1. I4/mmm TiAl3(112) on F-43m ZnS(110): r2SCAN+rVV10 with HSE06 band edges (remark: this method failed a lab check: a barrier's change between two metals on one substrate) n-type Schottky barrier 1.13 eV, p-type Schottky barrier 2.27 eV
2. Pd2PrSi2 (I4/mmm): r²SCAN modulus of elasticity in shear 62 GPa, Young's modulus 162 GPa
3. monoclinic Rb$_{2}$Se$_{2}$O$_{7}$ (C2/c): r²SCAN volume 18.2 A^3/atom
4. Er3AlC (Pm-3m), (210) surface: r²SCAN γ$_{surf}$ 1.66 J/m2
5. Fm$\bar{3}$m Al(100) on Amm2 BaTiO$_{3}$(100): r2SCAN+rVV10 (remark: this method failed a lab check: work of separation) work of separation per unit area 1.85 J/m2
6. tetragonal KNbF$_{6}$ (P4$_{2}$/mcm): an optimally tuned hybrid (PBE-based, with a spin-orbit correction) theoretical lowest direct band gap minus fundamental band gap from the optimally tuned hybrid 0.01 eV
7. F-43m TmNiSb(110) on R3c BiAlO3(11-20): r2SCAN+rVV10 shortest distance across the interface 2.08 Å
8. P6$_{3}$mc AlN(10$\bar{1}$0)/C2/m As$_{2}$Te$_{3}$(100) heterojunction: r2SCAN+rVV10 with HSE06 band edges valence band offset (AlN relative to As$_{2}$Te$_{3}$) -1.67 eV, conduction band offset (AlN relative to As$_{2}$Te$_{3}$) 3.31 eV
9. Fd-3m PrMg2(111) on Pmc21 InGaN2(100) [wurtzite (11-20)]: r2SCAN+rVV10 with HSE06 band edges (remark: this method failed a lab check: a barrier's change between two metals on one substrate; 4f levels left out) n-type Schottky barrier 0.471 eV, p-type Schottky barrier 1.12 eV
10. F-43m GaP(110) on P21/c La2Si2O7(011): r2SCAN+rVV10 work of separation per unit area 0.836 J/m2, shortest distance across the interface 1.96 Å, interface dipole Δ 2.87 eV
11. P6$_{3}$mc BeO(11$\bar{2}$0)/Pnma SrCaSi(001) heterojunction: r2SCAN+rVV10 with HSE06 band edges valence band offset (BeO relative to SrCaSi) -5.29 eV, conduction band offset (BeO relative to SrCaSi) 3.46 eV
12. GdCuAs2 (P4/nmm): r²SCAN volume 19.0 A^3/atom
13. Pm$\bar{3}$m SrTiO$_{3}$(110)/F$\bar{4}$3m BAs(110) heterojunction: r2SCAN+rVV10 with HSE06 band edges valence band offset (SrTiO$_{3}$ relative to BAs) -2.67 eV, conduction band offset (SrTiO$_{3}$ relative to BAs) -1.09 eV
14. Pnma AlO2H(100) on C2/m Ga2O3(100): r2SCAN+rVV10 with HSE06 band edges valence band offset (AlO$_{2}$H relative to Ga$_{2}$O$_{3}$) -0.924 eV, conduction band offset (AlO$_{2}$H relative to Ga$_{2}$O$_{3}$) 2.76 eV
15. rocksalt ZrAs: r²SCAN modulus of elasticity in shear 68 GPa, Young's modulus 172 GPa
16. Cu3Au(111) on Ti-ended Ti2GaC(0001) (211 MAX structure): r2SCAN+rVV10 interface separation energy 4.06 J/m2, W$_{ad}$ (capped at 2γ_metal) 3.26 J/m2, equilibrium contact angle 0 degrees, interlayer distance at the interface 2.11 Å